Relaxed structures from a DFT study of a neutral Sb atom on As's site in clean GaAs(110), strained by +3.0% in its plane

They can include metastable forms and reference structures, such as a clean host or a free molecule. Learned potentials proposed many of the starting structures, and made any amorphous part.

A slab (As53Ga54H12Sb), relaxed in r2SCAN+rVV10 with the first 24 atoms held:
120
Lattice="12.34 0 0 0 11.6343 0 0 0 30" pbc="T T F"
H 0 0.541 6.032
H 4.113 0.541 6.032
H 8.227 0.541 6.032
H 2.057 3.846 6
H 6.17 3.846 6
H 10.283 3.846 6
H 0 6.358 6.032
H 4.113 6.358 6.032
H 8.227 6.358 6.032
H 2.057 9.663 6
H 6.17 9.663 6
H 10.283 9.663 6
As 0 1.454 7.26
As 4.113 1.454 7.26
As 8.227 1.454 7.26
Ga 2.057 2.909 7.26
Ga 6.17 2.909 7.26
Ga 10.283 2.909 7.26
As 0 7.271 7.26
As 4.113 7.271 7.26
As 8.227 7.271 7.26
Ga 2.057 8.726 7.26
Ga 6.17 8.726 7.26
Ga 10.283 8.726 7.26
Ga 0 5.724 9.188
Ga 4.113 5.724 9.188
Ga 8.227 5.724 9.188
Ga 0 11.542 9.188
Ga 4.113 11.542 9.189
Ga 8.227 11.542 9.188
As 2.057 4.302 9.256
As 6.17 4.302 9.256
As 10.283 4.302 9.255
As 2.057 10.119 9.256
As 6.17 10.119 9.256
As 10.283 10.119 9.255
As 0 1.389 11.169
As 4.113 1.389 11.171
As 8.227 1.389 11.169
Ga 2.057 2.813 11.207
Ga 6.17 2.813 11.207
Ga 10.283 2.813 11.205
As 0 7.206 11.168
As 4.113 7.206 11.169
As 8.226 7.206 11.168
Ga 2.057 8.63 11.206
Ga 6.17 8.63 11.206
Ga 10.283 8.63 11.205
Ga 0 5.725 13.145
Ga 4.113 5.725 13.147
Ga 8.226 5.725 13.145
Ga 0 11.541 13.146
Ga 8.226 11.541 13.146
As 2.057 4.299 13.167
As 6.17 4.299 13.167
As 10.283 4.299 13.164
As 2.057 10.116 13.166
As 6.17 10.116 13.166
As 10.283 10.116 13.165
Ga 4.113 11.542 13.15
As 0.001 1.388 15.12
As 4.113 1.388 15.127
As 8.225 1.388 15.12
Ga 2.057 2.814 15.131
Ga 6.169 2.814 15.131
Ga 10.283 2.811 15.126
As 0.001 7.205 15.12
As 4.113 7.205 15.123
As 8.226 7.205 15.12
Ga 2.058 8.631 15.129
Ga 6.169 8.631 15.129
Ga 10.283 8.63 15.128
As 2.058 4.301 17.094
As 6.169 4.301 17.094
As 10.283 4.302 17.085
Ga 0 5.727 17.097
Ga 4.113 5.729 17.104
Ga 8.227 5.727 17.097
As 2.058 10.121 17.092
As 6.169 10.121 17.092
As 10.283 10.125 17.086
Ga 0.001 11.548 17.1
Ga 4.113 11.55 17.112
Ga 8.225 11.548 17.1
Ga 10.283 2.82 19.046
Ga 2.053 8.631 19.047
Ga 6.173 8.63 19.047
Ga 10.283 8.642 19.044
As -0.001 1.383 19.077
As 4.113 1.382 19.099
As 8.228 1.383 19.077
Ga 2.055 2.816 19.057
Ga 6.172 2.816 19.057
As 4.113 7.195 19.083
As 8.232 7.203 19.067
As 12.335 7.203 19.067
As 2.044 4.339 21.027
As 6.183 4.339 21.027
As 10.283 4.34 21.02
As 2.048 10.141 21.024
As 6.179 10.141 21.024
As 10.283 10.148 21.028
Ga 4.114 5.749 21.113
Ga 8.231 5.764 21.09
Ga 12.336 5.765 21.09
Ga 4.114 11.542 21.109
Ga 8.231 11.574 21.103
Ga 12.336 11.574 21.103
Ga 10.284 2.432 22.513
Ga 2.054 8.236 22.531
Ga 6.173 8.236 22.531
Ga 10.283 8.241 22.532
Ga 1.968 2.478 22.581
Ga 6.258 2.478 22.581
As 8.269 1.259 23.196
As 12.298 1.259 23.196
As 4.113 7.076 23.197
As 8.23 7.069 23.189
As 12.337 7.069 23.189
Sb 4.113 1.217 23.435

A slab (As53Ga54H12Sb), relaxed in r2SCAN+rVV10 with the first 24 atoms held:
120
Lattice="12.34 0 0 0 11.6343 0 0 0 30" pbc="T T F"
H 0 0.541 6.032
H 4.113 0.541 6.032
H 8.227 0.541 6.032
H 2.057 3.846 6
H 6.17 3.846 6
H 10.283 3.846 6
H 0 6.358 6.032
H 4.113 6.358 6.032
H 8.227 6.358 6.032
H 2.057 9.663 6
H 6.17 9.663 6
H 10.283 9.663 6
As 0 1.454 7.26
As 4.113 1.454 7.26
As 8.227 1.454 7.26
Ga 2.057 2.909 7.26
Ga 6.17 2.909 7.26
Ga 10.283 2.909 7.26
As 0 7.271 7.26
As 4.113 7.271 7.26
As 8.227 7.271 7.26
Ga 2.057 8.726 7.26
Ga 6.17 8.726 7.26
Ga 10.283 8.726 7.26
Ga 0 5.724 9.188
Ga 4.113 5.725 9.189
Ga 8.227 5.725 9.189
Ga 0 11.542 9.188
Ga 4.113 11.541 9.188
Ga 8.227 11.541 9.188
As 2.057 4.302 9.256
As 6.17 4.302 9.254
As 10.283 4.302 9.256
As 2.057 10.119 9.255
As 6.17 10.119 9.256
As 10.283 10.119 9.255
As 0 1.389 11.168
As 4.114 1.388 11.169
As 8.226 1.388 11.169
Ga 2.058 2.812 11.207
Ga 6.17 2.813 11.204
Ga 10.282 2.812 11.207
As 0 7.205 11.169
As 4.113 7.207 11.171
As 8.227 7.207 11.171
Ga 2.056 8.63 11.204
Ga 6.17 8.63 11.207
Ga 10.284 8.63 11.204
Ga 0 5.721 13.145
Ga 4.114 5.726 13.15
Ga 8.226 5.726 13.15
Ga 0 11.542 13.145
Ga 4.113 11.542 13.147
Ga 8.227 11.542 13.147
As 2.059 4.299 13.167
As 6.17 4.3 13.161
As 10.281 4.299 13.167
As 2.057 10.116 13.163
As 6.17 10.115 13.168
As 10.283 10.116 13.163
As 0 1.397 15.115
As 4.114 1.388 15.123
As 8.226 1.388 15.123
Ga 2.06 2.815 15.131
Ga 6.17 2.817 15.124
Ga 10.28 2.815 15.131
As 0 7.199 15.12
As 4.114 7.203 15.129
As 8.226 7.203 15.129
Ga 2.054 8.626 15.123
Ga 6.17 8.629 15.133
Ga 10.287 8.626 15.123
As 2.057 4.306 17.096
As 6.17 4.296 17.091
As 10.283 4.306 17.096
Ga 0 5.729 17.105
Ga 4.114 5.728 17.114
Ga 8.226 5.728 17.114
As 2.043 10.123 17.075
As 6.17 10.119 17.094
As 10.297 10.123 17.075
Ga 4.103 11.534 17.096
Ga 8.237 11.535 17.096
Ga 0 11.562 17.092
Ga 6.17 2.755 19.012
Ga 2.041 8.643 19.033
Ga 10.299 8.643 19.033
As 0 1.399 19.074
As 4.099 1.365 19.072
As 8.242 1.365 19.072
Ga 2.059 2.831 19.061
Ga 10.281 2.831 19.061
As 0 7.19 19.086
As 4.095 7.22 19.081
As 8.245 7.22 19.081
Ga 6.17 8.635 19.057
As 2.042 10.153 21.006
As 6.17 10.152 21.028
As 10.298 10.153 21.006
As 2.041 4.332 21.06
Sb 6.17 4.327 21.136
As 10.3 4.332 21.06
Ga 0 5.754 21.129
Ga 4.013 5.843 21.146
Ga 8.327 5.843 21.146
Ga 0 11.584 21.09
Ga 4.103 11.554 21.097
Ga 8.237 11.554 21.097
Ga 2.062 2.41 22.56
Ga 10.278 2.41 22.56
Ga 2.04 8.293 22.561
Ga 6.17 8.27 22.562
Ga 10.301 8.293 22.561
Ga 6.17 2.256 22.698
As 4.059 1.143 23.242
As 8.281 1.143 23.243
As 0 1.241 23.196
As 0 7.096 23.21
As 4.085 7.145 23.243
As 8.255 7.145 23.243

A slab (As53Ga54H12Sb), relaxed in r2SCAN+rVV10 with the first 24 atoms held:
120
Lattice="12.34 0 0 0 11.6343 0 0 0 30" pbc="T T F"
H 0 0.541 6.032
H 4.113 0.541 6.032
H 8.227 0.541 6.032
H 2.057 3.846 6
H 6.17 3.846 6
H 10.283 3.846 6
H 0 6.358 6.032
H 4.113 6.358 6.032
H 8.227 6.358 6.032
H 2.057 9.663 6
H 6.17 9.663 6
H 10.283 9.663 6
As 0 1.454 7.26
As 4.113 1.454 7.26
As 8.227 1.454 7.26
Ga 2.057 2.909 7.26
Ga 6.17 2.909 7.26
Ga 10.283 2.909 7.26
As 0 7.271 7.26
As 4.113 7.271 7.26
As 8.227 7.271 7.26
Ga 2.057 8.726 7.26
Ga 6.17 8.726 7.26
Ga 10.283 8.726 7.26
Ga -0.001 5.725 9.189
Ga 4.113 5.726 9.19
Ga 8.227 5.725 9.189
Ga 0.001 11.541 9.188
Ga 4.113 11.54 9.183
Ga 8.226 11.541 9.188
As 2.056 4.303 9.256
As 6.17 4.303 9.256
As 10.283 4.301 9.256
As 2.057 10.118 9.256
As 6.17 10.118 9.256
As 10.283 10.119 9.256
As 0.002 1.389 11.169
As 4.113 1.391 11.155
As 8.225 1.389 11.169
Ga 2.057 2.814 11.206
Ga 6.17 2.814 11.206
Ga 10.283 2.809 11.205
As -0.001 7.205 11.171
As 4.113 7.205 11.173
As 8.227 7.205 11.171
Ga 2.056 8.63 11.208
Ga 6.171 8.63 11.208
Ga 10.283 8.631 11.208
Ga 8.231 5.719 13.145
Ga 12.336 5.719 13.145
Ga 0.002 11.545 13.148
Ga 4.113 11.545 13.127
Ga 8.224 11.545 13.148
As 2.056 4.297 13.17
As 6.17 4.297 13.17
As 10.283 4.292 13.165
Ga 4.113 5.722 13.15
As 2.057 10.116 13.169
As 6.169 10.116 13.169
As 10.283 10.126 13.163
As -0.001 1.391 15.126
As 4.113 1.385 15.099
As 8.228 1.391 15.126
Ga 2.054 2.814 15.139
Ga 6.173 2.814 15.139
Ga 10.283 2.819 15.138
As 4.113 7.204 15.125
As 8.242 7.207 15.113
As 12.325 7.207 15.113
Ga 2.044 8.614 15.124
Ga 6.183 8.614 15.124
Ga 10.283 8.645 15.126
Ga 4.113 11.468 17.014
As 2.038 4.332 17.088
As 6.189 4.332 17.088
As 10.283 4.311 17.103
Ga 4.113 5.737 17.113
Ga 8.238 5.753 17.103
Ga 12.329 5.753 17.103
As 2.039 10.095 17.084
As 6.188 10.095 17.084
As 10.283 10.125 17.099
Ga -0.001 11.552 17.106
Ga 8.227 11.552 17.106
Sb 4.113 1.375 19.113
As 8.249 1.384 19.092
As 12.317 1.384 19.092
Ga 10.283 2.819 19.062
Ga 1.955 2.895 19.071
Ga 6.272 2.895 19.071
As 4.113 7.204 19.094
As 8.228 7.208 19.098
As 12.338 7.208 19.098
Ga 2.06 8.641 19.073
Ga 6.167 8.641 19.073
Ga 10.283 8.645 19.065
As 10.283 4.337 21.042
As 10.284 10.153 21.048
As 2.036 4.36 21.069
As 6.191 4.36 21.069
Ga 4.114 5.758 21.118
Ga 8.242 5.773 21.138
Ga 12.325 5.773 21.138
As 2.043 10.121 21.085
As 6.184 10.121 21.085
Ga 0.001 11.574 21.126
Ga 8.226 11.574 21.126
Ga 4.114 11.496 21.267
Ga 10.283 2.431 22.547
Ga 2.059 2.432 22.558
Ga 6.168 2.432 22.558
Ga 2.037 8.209 22.579
Ga 6.19 8.209 22.579
Ga 10.283 8.258 22.571
As -0.001 1.265 23.21
As 8.227 1.265 23.21
As 4.113 7.056 23.22
As 8.251 7.064 23.242
As 12.315 7.064 23.242
As 4.113 1.292 23.288

A slab (As53Ga54H12Sb), relaxed in r2SCAN+rVV10 with the first 24 atoms held:
120
Lattice="12.34 0 0 0 11.6343 0 0 0 30" pbc="T T F"
H 0 0.541 6.032
H 4.113 0.541 6.032
H 8.227 0.541 6.032
H 2.057 3.846 6
H 6.17 3.846 6
H 10.283 3.846 6
H 0 6.358 6.032
H 4.113 6.358 6.032
H 8.227 6.358 6.032
H 2.057 9.663 6
H 6.17 9.663 6
H 10.283 9.663 6
As 0 1.454 7.26
As 4.113 1.454 7.26
As 8.227 1.454 7.26
Ga 2.057 2.909 7.26
Ga 6.17 2.909 7.26
Ga 10.283 2.909 7.26
As 0 7.271 7.26
As 4.113 7.271 7.26
As 8.227 7.271 7.26
Ga 2.057 8.726 7.26
Ga 6.17 8.726 7.26
Ga 10.283 8.726 7.26
As 6.17 4.306 9.247
Ga 0 5.722 9.187
Ga 4.113 5.726 9.189
Ga 8.227 5.726 9.189
Ga 0 11.542 9.19
Ga 4.113 11.542 9.189
Ga 8.227 11.542 9.189
As 2.058 4.303 9.256
As 10.282 4.303 9.256
As 2.056 10.118 9.257
As 6.17 10.118 9.258
As 10.284 10.118 9.257
As 0 1.398 11.167
As 4.114 1.388 11.171
As 8.226 1.388 11.171
Ga 2.059 2.816 11.208
Ga 6.17 2.815 11.189
Ga 10.281 2.816 11.208
As 0 7.199 11.169
As 4.113 7.204 11.174
As 8.227 7.204 11.174
Ga 2.052 8.625 11.205
Ga 6.17 8.629 11.21
Ga 10.288 8.625 11.205
As 6.17 4.295 13.147
Ga 4.101 11.526 13.14
Ga 8.239 11.526 13.14
Ga 0 11.557 13.144
As 2.056 4.301 13.171
As 10.284 4.301 13.171
Ga 0 5.73 13.156
Ga 4.111 5.725 13.156
Ga 8.229 5.725 13.156
As 2.041 10.119 13.157
As 6.17 10.115 13.17
As 10.299 10.119 13.157
Ga 6.17 2.734 15.047
As 0 1.393 15.131
As 4.096 1.361 15.115
As 8.244 1.361 15.115
Ga 2.057 2.819 15.136
Ga 10.283 2.819 15.136
As 0 7.211 15.133
As 4.093 7.235 15.116
As 8.247 7.235 15.116
Ga 6.17 8.638 15.142
Ga 2.044 8.653 15.13
Ga 10.296 8.653 15.13
As 2.034 4.307 17.107
Sb 6.17 4.308 17.122
As 10.306 4.307 17.107
Ga 0 5.733 17.117
Ga 4.011 5.811 17.119
Ga 8.329 5.811 17.119
As 2.052 10.127 17.109
As 6.17 10.124 17.108
As 10.288 10.127 17.109
Ga 4.113 11.548 17.121
Ga 8.227 11.548 17.121
Ga 0 11.557 17.118
As 0 1.386 19.102
As 4.095 1.354 19.126
As 8.246 1.354 19.126
Ga 2.057 2.823 19.075
Ga 10.283 2.823 19.075
As 0 7.205 19.096
As 4.092 7.233 19.116
As 8.248 7.233 19.116
Ga 6.17 8.646 19.073
Ga 2.042 8.66 19.087
Ga 10.298 8.66 19.087
Ga 6.17 2.738 19.196
As 2.057 4.335 21.052
As 6.17 4.335 21.114
As 10.283 4.335 21.052
Ga 0 5.756 21.121
Ga 4.109 5.757 21.127
Ga 8.231 5.757 21.127
As 2.038 10.147 21.078
As 10.302 10.147 21.078
As 6.17 10.151 21.061
Ga 0 11.585 21.141
Ga 4.097 11.551 21.148
Ga 8.244 11.551 21.148
Ga 2.058 2.432 22.562
Ga 6.17 2.421 22.595
Ga 10.282 2.432 22.562
Ga 2.047 8.229 22.568
Ga 6.17 8.238 22.558
Ga 10.293 8.229 22.568
As 0 1.273 23.226
As 4.106 1.254 23.226
As 8.234 1.254 23.226
As 0 7.049 23.226
As 4.112 7.072 23.22
As 8.228 7.072 23.22

A slab (As53Ga54H12Sb), relaxed in r2SCAN+rVV10 with the first 24 atoms held:
120
Lattice="12.34 0 0 0 11.6343 0 0 0 30" pbc="T T F"
H 0 0.541 6.032
H 4.113 0.541 6.032
H 8.227 0.541 6.032
H 2.057 3.846 6
H 6.17 3.846 6
H 10.283 3.846 6
H 0 6.358 6.032
H 4.113 6.358 6.032
H 8.227 6.358 6.032
H 2.057 9.663 6
H 6.17 9.663 6
H 10.283 9.663 6
As 0 1.454 7.26
As 4.113 1.454 7.26
As 8.227 1.454 7.26
Ga 2.057 2.909 7.26
Ga 6.17 2.909 7.26
Ga 10.283 2.909 7.26
As 0 7.271 7.26
As 4.113 7.271 7.26
As 8.227 7.271 7.26
Ga 2.057 8.726 7.26
Ga 6.17 8.726 7.26
Ga 10.283 8.726 7.26
As 6.17 4.301 9.245
Ga 0 5.731 9.195
Ga 4.109 5.727 9.195
Ga 8.231 5.727 9.195
As 2.043 10.123 9.25
As 10.297 10.123 9.25
Ga 4.101 11.53 9.182
Ga 8.239 11.529 9.182
Ga 0 11.553 9.19
As 2.055 4.303 9.259
As 10.285 4.303 9.259
As 6.17 10.119 9.257
Ga 6.17 2.735 11.129
As 0 1.393 11.18
As 4.096 1.363 11.163
As 8.244 1.363 11.163
Ga 2.056 2.82 11.214
Ga 10.283 2.82 11.214
As 0 7.21 11.182
As 4.093 7.236 11.163
As 8.247 7.236 11.163
Ga 6.17 8.638 11.216
Ga 2.044 8.651 11.207
Ga 10.296 8.651 11.207
As 2.034 4.302 13.183
Sb 6.17 4.308 13.196
As 10.306 4.302 13.183
Ga 0 5.728 13.164
Ga 4.01 5.807 13.164
Ga 8.33 5.807 13.164
As 2.052 10.121 13.185
As 6.17 10.118 13.182
As 10.288 10.121 13.185
Ga 4.113 11.541 13.165
Ga 8.227 11.541 13.165
Ga 0 11.551 13.164
As 0 1.392 15.146
As 0 7.211 15.144
As 4.096 1.361 15.166
As 8.244 1.361 15.166
Ga 2.057 2.819 15.156
Ga 10.283 2.819 15.156
As 4.092 7.236 15.163
As 8.248 7.236 15.163
Ga 6.17 8.638 15.152
Ga 2.043 8.654 15.167
Ga 10.297 8.654 15.167
Ga 6.17 2.734 15.265
As 2.056 4.306 17.12
As 10.284 4.306 17.12
Ga 0 5.735 17.125
Ga 4.111 5.731 17.129
Ga 8.229 5.731 17.129
As 2.041 10.124 17.138
As 6.17 10.12 17.122
As 10.299 10.124 17.138
Ga 4.101 11.532 17.145
Ga 8.239 11.532 17.146
Ga 0 11.563 17.139
As 6.17 4.299 17.161
As 0 1.394 19.114
As 4.114 1.384 19.114
As 8.227 1.384 19.114
Ga 2.059 2.823 19.085
Ga 6.17 2.824 19.12
Ga 10.281 2.823 19.085
As 0 7.19 19.113
As 4.113 7.197 19.11
As 8.227 7.197 19.11
Ga 2.051 8.629 19.088
Ga 6.17 8.633 19.081
Ga 10.289 8.629 19.088
As 2.059 4.331 21.068
As 6.17 4.333 21.099
As 10.281 4.331 21.068
Ga 0 5.747 21.139
Ga 4.113 5.755 21.141
Ga 8.227 5.754 21.141
As 2.055 10.148 21.064
As 10.285 10.148 21.064
As 6.17 10.15 21.06
Ga 0 11.571 21.133
Ga 4.112 11.569 21.136
Ga 8.229 11.569 21.136
Ga 2.058 2.419 22.567
Ga 6.17 2.416 22.585
Ga 10.282 2.419 22.567
Ga 2.055 8.241 22.567
Ga 6.17 8.244 22.564
Ga 10.285 8.241 22.567
As 4.11 1.247 23.23
As 8.23 1.247 23.23
As 0 1.253 23.225
As 0 7.072 23.225
As 4.113 7.079 23.227
As 8.227 7.079 23.227
